At the GGA-PBE level, AuBi2 (space group Fm-3m, no. 225) (in the AuIn2 lattice) shows a density of states N(E) averaged over approximately E_F ± 0.2 eV of 0.229 states/eV per atom, a Fermi velocity averaged over the Fermi surface of 14.24 10⁵ m/s, a G_VRH of 7.44 GPa, a Young's modulus (Voigt–Reuss–Hill average) of 21.93 GPa, a single-crystal elastic constant C11 of 171.1 GPa and a single-crystal elastic constant C12 of 124.5 GPa.

According to rev-vdW-DF2, GeZnSSe (space group Amm2, no. 38) has a density ρ of 5.104 g/cm3, an average nearest-neighbor distance of 2.569 Å, a unit-cell edge length a of 3.551 Å, a b of 3.533 Å, a c-axis length of 12.92 Å and an average distance from the Ge site to its 6 nearest neighbors of 2.784 Å.

According to mBJ, PbBi2SnO6 (space group R32, no. 155) (under 6 GPa) has an electron effective mass of 1.08 mₑ.

According to GGA-PBE, Zn3SSe2 (space group P3m1, no. 156) has a ΔE_f of -0.5 eV/atom.

At the GGA-PBE level, Zr3Si3N8 (space group C2, no. 5) (remark: doubtful) shows a directional harmonic mean hole mass ⟨1/m_h*⟩⁻¹ of 1.417 mₑ.

According to SevenNet-l3i5 (machine-learned potential), CuZnSSe (space group P3m1) (+2% biaxial strain in the (10-10) plane) has a V/N of 21 A^3/atom.

According to r²SCAN, Sn7Ge (space group P-43m, no. 215) (ε_biax = +0.75% in the (110) plane) has a density of states N(E) averaged over approximately E_F ± 0.2 eV of 0.060 states/eV per atom.

According to GGA-PBE, Pt2Cu3Al5 (space group P4/mmm, no. 123) has a unit-cell edge length a of 3.143 Å, a c-axis length of 14.19 Å, a density ρ of 8.478 g/cm3, an average nearest-neighbor distance of 2.622 Å, a shortest Pt–neighbor distance in the first coordination shell of 2.642 Å and a first-shell Pt bond distance (max.) of 3.143 Å.